Computed values

1. vacant O site near the boundary between non-crystalline Al2O3 and non-crystalline In3GaZn2O8, depth in a-Al2O3 = 0.4 Å, relative to interface 1: HSE06 (remark: one site in one model; shallow levels aren't counted; a lower structure may be missing) stable charge state q for any EF in the a-In3GaZn2O8 gap 2 e